monoclinic TiSTe (space group C2/m, No. 12); SevenNet-l3i5 (machine-learned potential) (remark: doubtful: it includes the strain energy of another functional's geometry); enthalpy of formation -1.0 eV per atom